Simulation summary

In4Ga2AlP7 in R3m, Hg substituting for In (site 3 of 4), 1 in 12 / PBEsol+D3(BJ) / calculated electronic gap between occupied and empty levels 0.000 eV